DFT results

## TlLiO$_{2}$ [I4$_{1}$/amd]
r2SCANh results
average volume per atom: 11.8 A^3/atom